r2SCAN+U gives SrNiReO6 (space group C2) a volume per atom of 13.3 Å³/atom.